DFT results

SevenNet-l3i5 (machine-learned potential) run on Pt2AgAuGa4 (space group Pm) finished: transverse elastic wave velocity in the polycrystal = 1.324 km/s, Debye temperature (elastic) = 171.2 K
GFN1-xTB (tight binding) run on SnC5Si2 (space group I-4) finished: transverse elastic wave velocity in the polycrystal = 5.531 km/s, Debye temperature (elastic) = 847.1 K
SevenNet-0 (machine-learned potential) run on BaSrAgCuO4 (space group Pmmm) finished: transverse elastic wave velocity in the polycrystal = 2.409 km/s, Debye temperature (elastic) = 321.1 K
PET-OMAD-S (machine-learned potential) run on Ag2Zn2AlGaSe6 (space group P1) finished: transverse elastic wave velocity in the polycrystal = 1.996 km/s, Debye temperature (elastic) = 232.5 K
DFT-HSE06 run on Al4Sb3P (space group P-43m) finished: transverse elastic wave velocity in the polycrystal = 3.057 km/s, Debye temperature (elastic) = 337.6 K
PET-MAD-S 1.6 (machine-learned potential) run on Ta3V2Re6Si (space group Cmmm) finished: transverse elastic wave velocity in the polycrystal = 2.475 km/s, Debye temperature (elastic) = 333.8 K
PET-OMat-S (machine-learned potential) run on Ca2AgPdZn (space group C2/c) finished: transverse elastic wave velocity in the polycrystal = 1.982 km/s, Debye temperature (elastic) = 232.3 K
PET-OMat-S (machine-learned potential) run on Fe4As4Sb3P (space group Cm) finished: transverse elastic wave velocity in the polycrystal = 3.134 km/s, Debye temperature (elastic) = 403.6 K
PET-OMAD-S (machine-learned potential) run on ordered RuPdSb0.25As0.75 (space group P-43m) finished: transverse elastic wave velocity in the polycrystal = 2.424 km/s, Debye temperature (elastic) = 320.5 K
DFT-PBEsol run on Sc2FeCo3 (space group P63/mmc) finished: transverse elastic wave velocity in the polycrystal = 2.882 km/s, Debye temperature (elastic) = 407.2 K
MACE-MPA-0 (machine-learned potential) run on MnAgIn2Se2S2 (space group Fmm2) finished: transverse elastic wave velocity in the polycrystal = 1.339 km/s, Debye temperature (elastic) = 150.8 K
PET-OMat-S+D3(BJ) (machine-learned potential) run on ordered Pt2AgSe1.5S1.5 (space group P3m1) finished: transverse elastic wave velocity in the polycrystal = 1.629 km/s, Debye temperature (elastic) = 204.9 K
PET-OMAD-S (machine-learned potential) run on Ca3LaPt2Si2 (space group Pm) finished: transverse elastic wave velocity in the polycrystal = 1.840 km/s, Debye temperature (elastic) = 213.3 K
SevenNet-l3i5 (machine-learned potential) run on TiCu2Ni3 (space group Imm2) finished: transverse elastic wave velocity in the polycrystal = 2.871 km/s, Debye temperature (elastic) = 417.8 K
PET-OMat-S (machine-learned potential) run on Ag2Cd2Ga2TeSe5 (space group P1) finished: transverse elastic wave velocity in the polycrystal = 1.703 km/s, Debye temperature (elastic) = 187.0 K
SevenNet-0 (machine-learned potential) run on ordered Cs1.5Rb0.5Cd2OSe2 (space group P1) finished: transverse elastic wave velocity in the polycrystal = 1.428 km/s, Debye temperature (elastic) = 151.3 K
DFT-PBEsol run on IrPt3Ni3 (space group R-3) finished: transverse elastic wave velocity in the polycrystal = 2.433 km/s, Debye temperature (elastic) = 345.3 K
PET-OMat-S (machine-learned potential) run on K6Na6Bi3Sb (space group Cm) finished: transverse elastic wave velocity in the polycrystal = 1.404 km/s, Debye temperature (elastic) = 138.3 K
PET-MAD-S 1.6+D3(BJ) (machine-learned potential) run on Cd3Mg2ZnSe5Te (space group Cm) finished: transverse elastic wave velocity in the polycrystal = 1.886 km/s, Debye temperature (elastic) = 209.0 K
DFT-r2SCAN run on HfTa2SiGe (space group Pmc21) finished: transverse elastic wave velocity in the polycrystal = 3.071 km/s, Debye temperature (elastic) = 397.1 K
MACE-MPA-0 (machine-learned potential) run on ordered Sr1.5Ca0.5RhAgN (space group Fmmm) finished: transverse elastic wave velocity in the polycrystal = 2.215 km/s, Debye temperature (elastic) = 261.6 K
PET-OMat-S (machine-learned potential) run on Cu4MnTe2Se2 (space group C2) finished: transverse elastic wave velocity in the polycrystal = 1.720 km/s, Debye temperature (elastic) = 206.7 K
SevenNet-0 (machine-learned potential) run on Pt2FeNi2Si2 (space group C2/m) finished: transverse elastic wave velocity in the polycrystal = 1.676 km/s, Debye temperature (elastic) = 242.1 K
EAM (force field) run on MoW4Al (space group C2/m) finished: transverse elastic wave velocity in the polycrystal = 2.753 km/s, Debye temperature (elastic) = 361.5 K